Relaxed structures from a DFT study of these cases:
- an N dangling bond (backed by two Si) with added F near the interface of Si3N4 on the polar faces of Al0.25Ga0.75N
- an N dangling bond (backed by two Si) near the interface of Si3N4 on the polar faces of Al0.25Ga0.75N

They can include metastable forms and reference structures, such as a clean host or a free molecule. Learned potentials proposed many of the starting structures, and made any amorphous part.

A periodic cell (Al20FGa55H20N146Si50, charge +1, net moment 1 μB), relaxed in r2SCAN:
292
Lattice="11.4786 0 0 -0.4415 11.4701 0 -0.3003 -0.2072 23.7841" pbc="T T T"
H 7.273 10.315 0.017
N 10.194 1.202 0.475
N 0.037 6.634 0.541
N 9.171 4.406 0.675
N 6.99 1.977 0.779
N 3.835 2.717 0.832
N 0.748 3.522 0.846
N 6.094 5.024 0.766
N 2.124 8.898 0.838
N 10.561 9.683 0.817
N 4.304 11.076 0.78
N 1.635 0.418 0.943
N 3.101 5.804 0.942
N 8.303 7.372 0.917
N 5.242 8.041 0.906
N 7.467 10.422 1.002
Ga 8.738 2.5 1.245
Ga 10.137 7.861 1.33
Al 9.247 10.967 1.31
Ga 6.535 0.276 1.423
Ga 3.359 0.895 1.434
Al 0.404 1.679 1.356
Ga 5.689 3.186 1.397
Ga 10.947 4.874 1.399
Ga 7.837 5.574 1.444
Al 4.764 6.268 1.445
Ga 1.791 7.049 1.37
Al 0.839 10.189 1.41
Ga 2.581 4.097 1.456
Ga 6.984 8.632 1.539
Ga 3.9 9.327 1.495
N 9.225 10.938 3.228
N 0.357 1.754 3.272
N 8.789 2.516 3.251
N 10.963 4.847 3.31
N 10.101 7.844 3.289
N 0.86 10.077 3.322
N 6.526 0.206 3.371
N 3.49 0.955 3.383
N 5.661 3.32 3.356
N 2.577 4.055 3.404
N 7.825 5.548 3.366
N 4.824 6.329 3.368
N 1.735 7.112 3.368
N 6.946 8.614 3.448
N 3.896 9.32 3.421
Ga 1.684 0.445 3.916
Ga 10.095 1.241 3.937
Ga 6.997 2.013 3.928
Ga 9.201 4.288 3.947
Al 3.042 5.83 3.918
Ga 10.545 9.65 3.924
Ga 3.902 2.753 3.986
Ga 0.804 3.519 3.959
Al 6.087 5.057 3.968
Ga -0.034 6.611 3.986
Ga 8.331 7.344 3.971
Al 5.216 8.078 4.011
Al 2.136 8.856 3.991
Ga 7.455 10.434 3.964
Ga 4.343 11.143 4.031
N 2.999 5.844 5.847
N 1.695 0.461 5.896
N 10.095 1.227 5.891
N 6.987 1.958 5.901
N 3.895 2.748 5.935
N 0.775 3.545 5.917
N 9.252 4.302 5.898
N 6.106 5.044 5.855
N -0.031 6.56 5.939
N 8.334 7.362 5.909
N 5.191 8.13 5.893
N 2.164 8.853 5.896
N 10.533 9.653 5.877
N 7.421 10.456 5.918
N 4.368 11.13 5.99
Al 6.549 0.214 6.525
Ga 0.382 1.741 6.545
Ga 8.762 2.501 6.504
Ga 5.672 3.262 6.524
Ga 2.568 4.053 6.514
Al 10.982 4.804 6.514
Ga 7.873 5.56 6.489
Ga 4.774 6.32 6.511
Al 1.72 7.095 6.484
Ga 10.111 7.874 6.524
Ga 6.976 8.645 6.501
Al 3.892 9.365 6.519
Ga 0.828 10.142 6.538
Ga 9.208 10.915 6.537
Ga 3.454 0.962 6.561
N 6.539 0.219 8.435
N 8.758 2.505 8.448
N 10.994 4.792 8.412
N 7.826 5.557 8.426
N 1.728 7.098 8.377
N 6.944 8.63 8.449
N 3.922 9.331 8.418
N 0.414 1.703 8.521
N 5.633 3.287 8.488
N 2.611 4.008 8.482
N 4.828 6.316 8.474
N 10.105 7.912 8.468
N 0.84 10.187 8.517
N 9.207 10.914 8.494
N 3.425 0.997 8.552
Ga 9.2 4.317 9.015
Al 6.11 5.036 9.043
Ga -0.04 6.606 9.016
Ga 8.314 7.361 9.008
Al 5.224 8.088 9.025
Al 1.696 0.448 9.136
Ga 10.084 1.235 9.098
Ga 6.985 2.004 9.082
Al 3.905 2.77 9.081
Ga 0.84 3.519 9.122
Ga 3.022 5.818 9.081
Ga 2.15 8.857 9.104
Ga 7.425 10.41 9.087
Ga 4.33 11.123 9.05
Ga 10.552 9.69 9.183
N 9.196 4.322 10.937
N 6.129 5.003 10.941
N -0.016 6.648 10.939
N 8.341 7.386 10.918
N 5.209 8.087 10.913
N 10.071 1.294 11.043
N 3.913 2.764 11.009
N 2.967 5.841 11.032
N 4.284 11.046 11.037
N 1.675 0.447 11.089
N 7.048 1.992 11.052
N 0.821 3.495 11.129
N 2.177 8.809 11.077
N 7.414 10.421 11.059
N 10.553 9.759 11.209
Ga 3.466 0.96 11.478
Ga 10.965 4.874 11.512
Ga 6.487 0.2 11.623
Al 8.798 2.587 11.556
Ga 5.696 3.239 11.637
Ga 7.864 5.625 11.578
Ga 4.785 6.273 11.55
Ga 10.095 7.9 11.596
Ga 6.982 8.597 11.563
Al 3.923 9.249 11.608
Al 0.34 1.716 11.651
Al 1.667 7.069 11.666
Ga 2.595 4.071 11.779
Ga 9.122 11.03 11.758
Ga 0.929 10.098 11.871
H 0.241 1.497 13.229
H 3.745 1.197 13.382
N 8.986 2.944 13.357
N 10.799 5.208 13.435
N 5.012 6.11 13.449
N 6.977 8.267 13.441
N 6.101 0.221 13.476
N 8.079 5.764 13.495
N 1.395 7.147 13.539
N 9.993 7.82 13.49
N 2.984 4.266 13.644
N 4.06 8.691 13.554
N 5.522 3.105 13.72
N 8.978 0.028 13.769
H -0.003 4.544 13.849
N 1.581 9.831 13.813
Si 9.161 4.566 13.922
H 6.499 3.177 14.024
Si 8.395 7.413 13.998
Si 5.495 7.615 14.038
H 4.256 9.61 13.979
Si -0.215 6.84 14.107
Si 4.586 4.654 14.198
Si 5.024 1.319 14.26
H 0.475 2.665 14.293
Si 2.381 8.332 14.313
H 9.238 10.963 14.332
Si 8.993 1.731 14.536
Si 6.908 11.339 14.568
N 0.587 3.427 14.972
Si 2.197 3.914 15.099
Si 0.881 10.577 15.111
N 7.502 1.431 15.334
N 1.518 0.781 15.383
N 10.654 10.632 15.531
N 9.242 4.313 15.585
N 10.214 1.86 15.724
N 3.377 2.674 15.656
N 5.68 7.652 15.75
N 8.459 7.868 15.704
N 6.515 10.186 15.74
N 4.583 0.439 15.805
N 4.716 4.787 15.937
N -0.377 6.791 15.863
Si 10.668 3.481 16.017
N 2.796 8.034 16.001
Si -0.082 0.783 16.145
Si 2.956 1.157 16.215
H 9.033 5.08 16.209
N 1.973 5.248 16.246
H 7.49 1.547 16.34
Si 7.023 8.604 16.27
Si 9.798 7.575 16.739
Si 4.36 7.915 16.745
Si 4.518 3.288 16.811
N 1.264 10.005 16.756
Si 5.223 10.825 16.778
Si 0.517 5.761 17.005
Si 3.47 5.377 17.052
Si -0.391 10.176 17.15
N 4.217 9.551 17.396
N -0.385 4.203 17.479
Si 2.485 9.14 17.46
N 5.527 2.234 17.631
H 6.824 6.025 17.679
N 2.496 1.379 17.827
N 10.278 8.902 17.798
N -0.174 0.297 17.864
N 9.407 6.424 17.934
N 4.065 6.688 17.947
N 6.818 0.06 17.997
F 8.72 2.084 18.015
N 3.492 3.98 18.032
N 7.076 8.762 17.988
H 1.874 0.681 18.209
N 0.616 6.758 18.436
Si 7.935 5.991 18.643
Si 7.365 10.34 18.724
Si 2.644 2.75 18.825
Si 10.086 3.93 18.932
Si 5.932 1.214 18.979
N 9.686 2.21 19.128
N 8.381 4.442 19.216
Si 10.574 6.531 19.218
N 2.099 8.845 19.198
Si 10.38 0.637 19.315
N 8.965 10.657 19.371
Si 10.099 9.286 19.503
Si 6.491 8.123 19.562
Si 4.274 6.284 19.679
N 4.97 -0.057 19.817
N 1.255 3.042 19.831
Si 1.605 7.267 19.806
N 10.944 5.013 19.945
N 5.419 4.91 20.005
N 3.727 2.336 20.057
N 6.363 2.496 20.13
N 2.566 5.857 20.132
N 7.492 6.863 20.09
N 4.884 7.925 20.12
N 9.893 7.766 20.175
N 6.629 9.752 20.165
Si 7.111 4.047 20.276
N 2.131 0.316 20.38
N -0.037 9.887 20.448
Si 1.714 10.064 20.443
Si 1.127 4.664 20.492
Si 4.871 3.384 20.597
Si 3.764 0.754 20.661
Si 4.77 9.736 20.662
Si 1.127 1.604 20.922
N 10.983 0.939 21.007
H -0.397 10.676 20.996
Si 8.685 7.367 21.323
N 0.702 7.369 21.419
H 0.164 8.234 21.377
N 3.132 9.872 21.535
Si 7.253 10.091 21.768
N 8.359 0.283 22.019
N 7.349 4.286 22.018
N 0.771 4.834 22.199
N 9.536 6.026 22.216
N 8.199 8.744 22.169
N 4.075 0.938 22.338
N 4.528 3.642 22.266
N 5.526 10.143 22.259
H 7.564 0.808 22.406
Si 9.797 1.258 22.389
N 1.667 2.302 22.404
N 10.112 3.036 22.378
H 5.505 6.133 22.387
Si -0.171 6.245 22.509
Si 8.957 4.397 22.684
Si 5.777 4.741 22.799
Si 4.046 10.824 22.816
Si 3.429 2.415 22.895
Si 0.37 3.352 22.909
H 1.902 8.672 23.601
H 10.21 9.452 23.577
H 7.945 7.322 23.69
H 4.971 7.895 23.669

A periodic cell (Al20FGa55H20N146Si50, charge +2), relaxed in r2SCAN:
292
Lattice="11.4786 0 0 -0.4415 11.4701 0 -0.3003 -0.2072 23.7841" pbc="T T T"
H 7.27 10.308 0.015
N 10.193 1.2 0.471
N 0.034 6.633 0.539
N 9.168 4.404 0.671
N 6.989 1.974 0.77
N 3.834 2.717 0.832
N 0.746 3.522 0.845
N 6.095 5.021 0.767
N 2.124 8.898 0.834
N 10.561 9.683 0.813
N 4.302 11.076 0.78
N 8.301 7.371 0.915
N 5.241 8.04 0.902
N 1.636 0.421 0.951
N 3.098 5.801 0.952
N 7.465 10.42 0.999
Ga 8.734 2.499 1.249
Ga 10.134 7.862 1.333
Al 9.245 10.965 1.311
Ga 6.537 0.274 1.427
Ga 3.366 0.895 1.442
Al 0.396 1.683 1.359
Ga 5.691 3.182 1.403
Ga 10.943 4.874 1.401
Ga 7.84 5.574 1.448
Al 4.772 6.27 1.448
Ga 1.781 7.054 1.374
Al 0.837 10.183 1.41
Ga 2.575 4.085 1.462
Ga 6.984 8.63 1.542
Ga 3.901 9.326 1.497
N 8.788 2.515 3.249
N 9.225 10.937 3.226
N 0.358 1.752 3.271
N 10.962 4.846 3.309
N 10.102 7.844 3.288
N 0.861 10.079 3.318
N 6.526 0.206 3.371
N 3.489 0.955 3.384
N 5.661 3.318 3.356
N 2.577 4.058 3.404
N 7.824 5.547 3.366
N 4.821 6.327 3.365
N 1.736 7.111 3.364
N 6.946 8.612 3.448
N 3.896 9.32 3.42
Ga 1.683 0.445 3.924
Ga 10.094 1.239 3.938
Ga 6.997 2.012 3.933
Al 3.042 5.829 3.928
Ga 10.544 9.651 3.925
Ga 3.903 2.753 3.99
Ga 0.802 3.519 3.962
Ga 9.2 4.287 3.95
Al 6.087 5.056 3.97
Ga -0.036 6.61 3.987
Ga 8.331 7.344 3.974
Al 5.215 8.078 4.012
Al 2.137 8.857 3.992
Ga 7.454 10.432 3.966
Ga 4.344 11.142 4.034
N 2.999 5.844 5.85
N 1.695 0.46 5.899
N 10.095 1.227 5.89
N 6.988 1.959 5.902
N 3.894 2.749 5.936
N 0.776 3.545 5.916
N 9.252 4.301 5.898
N 6.105 5.044 5.855
N -0.03 6.56 5.937
N 8.334 7.362 5.909
N 5.191 8.129 5.893
N 2.164 8.852 5.895
N 10.534 9.653 5.876
N 7.421 10.456 5.918
N 4.368 11.13 5.99
Al 6.55 0.214 6.526
Ga 0.381 1.741 6.547
Ga 8.763 2.501 6.506
Ga 5.672 3.262 6.527
Ga 2.567 4.053 6.517
Al 10.982 4.804 6.515
Ga 7.873 5.56 6.49
Ga 4.775 6.32 6.514
Al 1.72 7.096 6.487
Ga 10.112 7.874 6.524
Ga 6.977 8.645 6.501
Al 3.893 9.364 6.52
Ga 0.828 10.141 6.539
Ga 9.209 10.915 6.538
Ga 3.455 0.962 6.563
N 6.54 0.218 8.435
N 8.76 2.505 8.449
N 10.996 4.792 8.412
N 7.827 5.557 8.427
N 1.729 7.098 8.379
N 6.945 8.629 8.449
N 3.923 9.33 8.418
N 0.414 1.704 8.521
N 5.634 3.287 8.49
N 2.612 4.008 8.484
N 4.828 6.316 8.476
N 10.106 7.911 8.467
N 0.842 10.187 8.517
N 9.209 10.914 8.494
N 3.426 0.997 8.555
Ga 9.201 4.317 9.014
Al 6.112 5.037 9.042
Ga -0.039 6.606 9.015
Ga 8.316 7.361 9.007
Al 5.226 8.088 9.025
Ga 4.332 11.122 9.047
Al 1.695 0.448 9.134
Ga 10.085 1.236 9.098
Ga 6.987 2.003 9.08
Al 3.906 2.772 9.08
Ga 0.84 3.52 9.122
Ga 3.023 5.819 9.081
Ga 2.15 8.857 9.103
Ga 7.427 10.409 9.085
Ga 10.553 9.689 9.18
N 9.197 4.322 10.937
N 6.131 5.004 10.942
N -0.015 6.649 10.939
N 8.344 7.387 10.919
N 5.211 8.087 10.915
N 10.074 1.295 11.044
N 3.914 2.766 11.013
N 2.97 5.841 11.035
N 4.286 11.046 11.037
N 1.674 0.448 11.09
N 7.05 1.99 11.053
N 0.824 3.497 11.131
N 2.179 8.809 11.077
N 7.417 10.421 11.057
N 10.555 9.758 11.208
Ga 3.467 0.959 11.464
Ga 10.966 4.875 11.508
Ga 4.789 6.273 11.548
Ga 6.49 0.198 11.617
Al 8.8 2.587 11.555
Ga 5.7 3.24 11.629
Ga 7.868 5.625 11.574
Ga 10.098 7.901 11.593
Ga 6.985 8.598 11.56
Al 3.925 9.249 11.604
Al 0.341 1.718 11.652
Al 1.669 7.07 11.662
Ga 2.597 4.072 11.775
Ga 9.125 11.03 11.751
Ga 0.93 10.099 11.862
H 0.245 1.508 13.232
H 3.754 1.202 13.395
N 8.985 2.946 13.357
N 10.8 5.208 13.434
N 6.98 8.271 13.443
N 6.103 0.211 13.474
N 8.08 5.767 13.494
N 5.016 6.109 13.452
N 1.401 7.142 13.54
N 9.997 7.819 13.491
N 4.061 8.689 13.556
N 5.53 3.106 13.723
N 2.991 4.275 13.652
N 8.982 0.029 13.768
H -0.002 4.545 13.844
N 1.584 9.829 13.815
Si 9.162 4.567 13.92
H 6.509 3.18 14.019
Si 8.398 7.414 13.996
Si 5.498 7.618 14.035
H 4.259 9.611 13.974
Si -0.211 6.838 14.103
Si 5.042 1.325 14.247
Si 4.6 4.652 14.203
H 0.476 2.674 14.291
Si 2.383 8.331 14.306
H 9.242 10.964 14.329
Si 8.993 1.731 14.532
Si 6.915 11.335 14.563
N 0.59 3.432 14.978
Si 2.201 3.909 15.102
Si 0.878 10.574 15.11
N 7.499 1.43 15.327
N 1.517 0.778 15.383
N 10.652 10.633 15.53
N 9.243 4.318 15.586
N 10.212 1.864 15.726
N 3.373 2.678 15.659
N 5.683 7.652 15.749
N 8.465 7.867 15.704
N 6.52 10.185 15.74
N 4.596 0.455 15.814
N 4.733 4.78 15.945
N -0.365 6.789 15.864
Si 10.666 3.485 16.017
N 2.797 8.023 16.005
Si -0.087 0.784 16.142
Si 2.949 1.163 16.217
H 9.036 5.089 16.204
H 7.479 1.556 16.332
N 1.989 5.238 16.272
Si 7.028 8.602 16.267
Si 9.805 7.577 16.735
Si 4.366 7.917 16.743
Si 4.524 3.276 16.811
N 1.261 10 16.754
Si 5.237 10.829 16.776
Si 0.516 5.762 17.014
Si 3.497 5.382 17.054
Si -0.394 10.177 17.149
N 4.208 9.56 17.38
N -0.383 4.205 17.48
Si 2.476 9.136 17.462
N 5.479 2.192 17.628
H 6.826 6.026 17.669
N 2.484 1.381 17.828
N 10.278 8.903 17.799
N -0.174 0.298 17.864
N 9.413 6.427 17.932
N 4.078 6.694 17.95
N 6.825 0.05 18
F 8.708 2.082 18.022
N 3.497 3.982 18.041
N 7.072 8.758 17.988
H 1.823 0.704 18.183
N 0.616 6.759 18.442
Si 7.939 5.997 18.631
Si 7.371 10.334 18.728
Si 2.635 2.745 18.83
Si 10.084 3.93 18.931
Si 5.92 1.2 18.956
N 9.68 2.211 19.127
N 8.379 4.447 19.208
Si 10.573 6.533 19.221
N 2.103 8.843 19.199
Si 10.378 0.638 19.314
N 8.966 10.656 19.375
Si 10.101 9.286 19.502
Si 6.49 8.122 19.563
Si 4.264 6.298 19.681
N 4.973 -0.052 19.82
N 1.246 3.042 19.832
Si 1.601 7.268 19.813
N 10.94 5.013 19.946
N 5.412 4.919 20.004
N 3.711 2.341 20.068
N 6.34 2.526 20.076
N 2.567 5.86 20.134
N 7.489 6.858 20.086
N 4.883 7.928 20.124
N 9.888 7.767 20.175
N 6.628 9.751 20.166
Si 7.106 4.078 20.269
N 2.13 0.316 20.379
N -0.035 9.883 20.449
Si 1.713 10.064 20.442
Si 1.12 4.663 20.494
Si 4.848 3.399 20.594
Si 3.76 0.755 20.664
Si 4.771 9.733 20.67
Si 1.122 1.6 20.923
N 10.98 0.935 21.007
H -0.398 10.673 20.996
Si 8.682 7.364 21.324
N 0.698 7.368 21.42
H 0.163 8.236 21.38
N 3.132 9.875 21.532
Si 7.252 10.093 21.769
N 8.352 0.288 22.02
N 7.346 4.273 22.008
N 0.771 4.834 22.2
N 9.532 6.022 22.214
N 8.192 8.741 22.166
N 4.076 0.938 22.338
N 4.529 3.639 22.265
N 5.525 10.146 22.259
Si 9.796 1.257 22.391
N 1.663 2.298 22.406
N 10.113 3.035 22.375
H 5.511 6.126 22.385
H 7.57 0.794 22.457
Si -0.175 6.245 22.513
Si 8.959 4.392 22.683
Si 5.779 4.735 22.807
Si 4.046 10.824 22.82
Si 3.425 2.41 22.897
Si 0.366 3.351 22.91
H 1.902 8.67 23.597
H 10.21 9.451 23.573
H 7.941 7.319 23.689
H 4.972 7.896 23.666

A periodic cell (Al20FGa55H20N146Si50, charge +3, net moment 1 μB), relaxed in r2SCAN:
292
Lattice="11.4786 0 0 -0.4415 11.4701 0 -0.3003 -0.2072 23.7841" pbc="T T T"
H 7.253 10.322 0.011
N 10.188 1.205 0.47
N 0.029 6.634 0.54
N 9.169 4.404 0.671
N 6.984 1.979 0.769
N 3.83 2.721 0.824
N 0.741 3.521 0.842
N 6.09 5.024 0.757
N 2.123 8.903 0.826
N 10.556 9.684 0.808
N 4.299 11.08 0.776
N 1.632 0.422 0.934
N 8.291 7.371 0.908
N 5.236 8.045 0.887
N 7.458 10.425 0.995
N 3.074 5.799 1.051
Ga 8.732 2.495 1.242
Ga 10.117 7.87 1.327
Al 9.239 10.968 1.302
Ga 6.532 0.279 1.424
Ga 3.357 0.886 1.431
Al 0.389 1.669 1.353
Ga 5.69 3.182 1.397
Ga 10.933 4.869 1.401
Ga 7.844 5.572 1.442
Ga 1.711 7.109 1.398
Al 0.828 10.197 1.403
Ga 2.541 4.001 1.48
Al 4.84 6.287 1.451
Ga 6.987 8.641 1.535
Ga 3.9 9.338 1.492
N 8.784 2.513 3.246
N 9.221 10.935 3.221
N 0.356 1.754 3.267
N 10.958 4.844 3.309
N 4.799 6.321 3.348
N 10.098 7.84 3.283
N 0.857 10.072 3.313
N 6.521 0.205 3.369
N 3.485 0.956 3.378
N 5.656 3.317 3.352
N 2.575 4.068 3.4
N 7.815 5.546 3.361
N 1.741 7.1 3.358
N 6.938 8.608 3.441
N 3.891 9.32 3.413
Ga 1.68 0.442 3.918
Ga 10.09 1.237 3.934
Ga 6.996 2.008 3.93
Ga 9.191 4.282 3.949
Ga 10.539 9.65 3.921
Ga 3.908 2.744 3.992
Ga 0.786 3.514 3.967
Al 6.085 5.046 3.969
Al 3.036 5.826 3.964
Ga -0.051 6.604 3.99
Ga 8.325 7.342 3.971
Al 5.209 8.085 4.009
Al 2.136 8.864 3.993
Ga 7.451 10.432 3.962
Ga 4.34 11.146 4.032
N 1.693 0.455 5.894
N 10.093 1.223 5.886
N 6.983 1.956 5.9
N 3.889 2.746 5.935
N 0.775 3.542 5.916
N 9.249 4.298 5.896
N 6.098 5.043 5.851
N 2.994 5.839 5.862
N -0.03 6.557 5.934
N 8.331 7.357 5.905
N 5.186 8.121 5.887
N 2.16 8.844 5.892
N 10.531 9.648 5.872
N 7.418 10.451 5.914
N 4.364 11.125 5.988
Al 6.548 0.209 6.522
Ga 0.378 1.733 6.545
Ga 8.76 2.496 6.503
Ga 5.669 3.258 6.526
Ga 2.563 4.044 6.528
Al 10.978 4.8 6.514
Ga 7.87 5.556 6.488
Ga 4.775 6.317 6.523
Al 1.715 7.094 6.497
Ga 10.107 7.872 6.522
Ga 6.975 8.64 6.497
Al 3.889 9.359 6.519
Ga 0.823 10.137 6.537
Ga 9.206 10.911 6.533
Ga 3.45 0.956 6.562
N 6.539 0.21 8.432
N 8.759 2.498 8.446
N 10.993 4.787 8.411
N 7.823 5.55 8.425
N 1.726 7.09 8.386
N 6.941 8.621 8.445
N 3.92 9.321 8.416
N 0.413 1.698 8.521
N 5.631 3.281 8.491
N 2.61 4.001 8.493
N 4.825 6.308 8.482
N 10.103 7.904 8.465
N 0.841 10.18 8.515
N 9.209 10.908 8.488
N 3.424 0.991 8.555
Ga 9.197 4.31 9.01
Al 6.111 5.029 9.043
Ga -0.045 6.599 9.017
Ga 8.313 7.355 9.003
Al 5.224 8.082 9.025
Ga 4.331 11.114 9.042
Al 1.693 0.441 9.135
Ga 10.083 1.228 9.096
Ga 6.987 1.995 9.073
Al 3.906 2.761 9.079
Ga 0.833 3.512 9.119
Ga 3.02 5.812 9.083
Ga 2.148 8.852 9.105
Ga 7.43 10.4 9.076
Ga 10.551 9.683 9.177
N 9.195 4.313 10.934
N 6.13 4.994 10.947
N -0.017 6.64 10.941
N 8.341 7.378 10.915
N 5.208 8.075 10.917
N 10.075 1.288 11.043
N 7.05 1.98 11.048
N 3.916 2.753 11.023
N 7.426 10.406 11.047
N 4.289 11.033 11.032
N 1.675 0.44 11.094
N 0.823 3.491 11.134
N 2.971 5.829 11.05
N 2.177 8.798 11.079
N 10.555 9.749 11.204
Ga 3.471 0.939 11.465
Ga 10.96 4.869 11.51
Ga 4.794 6.265 11.545
Ga 6.501 0.179 11.596
Al 8.8 2.579 11.552
Ga 5.708 3.229 11.625
Ga 7.871 5.619 11.57
Ga 10.093 7.895 11.591
Ga 6.984 8.59 11.556
Al 3.922 9.239 11.605
Al 0.339 1.71 11.654
Ga 2.6 4.052 11.741
Al 1.663 7.063 11.664
Ga 9.13 11.02 11.75
Ga 0.926 10.088 11.863
H 0.247 1.525 13.236
H 3.808 1.199 13.392
N 8.969 2.942 13.355
N 10.78 5.205 13.433
N 6.967 8.258 13.438
N 6.143 0.165 13.451
N 8.058 5.761 13.495
N 5.003 6.095 13.462
N 1.402 7.114 13.549
N 9.986 7.808 13.488
N 4.052 8.675 13.556
N 5.552 3.088 13.744
N 3.022 4.271 13.683
N 9.007 0.015 13.766
H -0.028 4.537 13.846
N 1.567 9.806 13.813
Si 9.146 4.561 13.924
H 6.539 3.164 14.019
Si 8.387 7.41 14.003
Si 5.487 7.623 14.047
H 4.248 9.596 13.977
Si -0.227 6.829 14.111
Si 5.112 1.276 14.234
Si 4.664 4.635 14.248
H 0.482 2.691 14.299
Si 2.376 8.321 14.321
H 9.279 10.963 14.329
Si 8.996 1.722 14.526
Si 6.945 11.302 14.555
N 0.574 3.457 14.979
Si 0.879 10.574 15.109
Si 2.163 3.96 15.164
N 7.493 1.41 15.311
N 1.524 0.784 15.363
N 10.656 10.64 15.527
N 9.223 4.318 15.59
N 10.214 1.869 15.717
N 3.326 2.742 15.68
N 8.457 7.865 15.706
N 6.523 10.179 15.744
N 4.601 0.483 15.788
N 5.677 7.652 15.755
N -0.379 6.795 15.866
Si 10.648 3.493 16.027
N 4.752 4.797 15.97
N 2.798 8.038 16.008
Si -0.081 0.791 16.137
Si 2.96 1.178 16.184
H 9.008 5.089 16.207
H 7.485 1.524 16.32
N 1.981 5.29 16.269
Si 7.024 8.598 16.281
Si 9.796 7.582 16.744
Si 4.524 3.303 16.832
Si 4.363 7.933 16.752
N 1.263 10.013 16.752
Si 5.236 10.843 16.774
Si 0.507 5.78 17.02
Si 3.485 5.399 17.076
Si -0.392 10.185 17.149
N 4.212 9.576 17.38
N -0.385 4.216 17.484
Si 2.482 9.155 17.464
N 5.512 2.222 17.63
H 6.83 6.028 17.683
N 2.51 1.392 17.805
N 10.279 8.91 17.798
N -0.167 0.31 17.858
N 9.412 6.432 17.942
N 6.826 0.067 17.994
F 8.728 2.104 18.007
N 3.494 3.995 18.044
N 4.077 6.709 17.96
N 7.074 8.763 17.994
H 1.858 0.704 18.16
N 0.616 6.77 18.447
Si 7.939 5.999 18.649
Si 7.37 10.345 18.726
Si 2.644 2.753 18.825
Si 10.092 3.937 18.944
Si 5.935 1.213 18.982
N 9.687 2.218 19.127
N 8.39 4.451 19.224
Si 10.575 6.541 19.23
N 2.106 8.855 19.198
Si 10.381 0.645 19.309
N 8.97 10.665 19.367
Si 10.102 9.294 19.504
Si 6.496 8.131 19.571
Si 4.283 6.3 19.692
N 4.975 -0.054 19.817
N 1.258 3.051 19.829
Si 1.61 7.28 19.811
N 5.423 4.921 20.011
N 10.955 5.021 19.959
N 3.729 2.341 20.054
N 6.361 2.505 20.123
N 2.573 5.869 20.139
N 7.494 6.868 20.097
N 4.889 7.936 20.132
N 9.896 7.777 20.184
N 6.635 9.762 20.167
Si 7.116 4.052 20.274
N 2.135 0.326 20.366
N -0.032 9.893 20.449
Si 1.715 10.074 20.44
Si 1.141 4.673 20.493
Si 4.869 3.394 20.591
Si 3.768 0.758 20.657
Si 4.774 9.742 20.665
Si 1.128 1.608 20.915
N 10.985 0.947 21.002
H -0.395 10.68 20.998
Si 8.684 7.377 21.328
N 0.708 7.379 21.428
H 0.171 8.247 21.385
N 3.131 9.881 21.535
Si 7.257 10.099 21.77
N 8.359 0.292 22.015
N 7.352 4.285 22.017
N 0.797 4.848 22.215
N 9.539 6.029 22.218
N 8.198 8.75 22.177
N 4.079 0.943 22.334
N 4.517 3.657 22.265
N 5.527 10.148 22.262
H 7.564 0.817 22.404
Si 9.798 1.261 22.381
N 1.666 2.306 22.4
N 10.12 3.045 22.376
H 5.505 6.137 22.39
Si -0.175 6.252 22.5
Si 8.96 4.4 22.681
Si 5.787 4.74 22.785
Si 4.047 10.829 22.812
Si 3.426 2.413 22.882
Si 0.368 3.353 22.9
H 1.892 8.678 23.588
H 10.199 9.452 23.568
H 7.933 7.325 23.681
H 4.981 7.917 23.651
